Computed values

DFT (r2SCAN) run on Ba2InO3Br (P4/nmm), temperature: 300 K finished: lattice contribution to the thermal conductivity parallel to a = 2.5 W/m-K, LTC along the b-axis = 2.5 W/m-K, lattice thermal conductivity along the c axis = 0.76 W/m-K
DFT (r2SCAN) run on AgGeSbO5 (C2/c), temperature: 600 K finished: lattice heat conductivity = 1.6 W/m-K, monoisotopic lattice thermal conductivity = 1.6 W/m-K, phonon thermal conductivity for a grain size of 100 nm = 1.5 W/m-K, phonon thermal diffusivity = 0.54 mm²/s, C_V/V = 2.99 MJ/(m³ K), mode-heat-capacity-weighted average anharmonic linewidth as a percentage of frequency = 6.5